Calculations on LiNbO3-type zinc metagermanate (space group No. 161) ((0001)-plane biaxial strain: +1%) with HSE06@PBE yield a theoretical direct gap E<sub>g</sub>,dir of 3.366 eV. With PBE, we obtain for monoclinic ordered Mg<sub>0.25</sub>Zn<sub>0.75</sub>Te (space group No. 8) a V/N of 30.8 Å³/atom.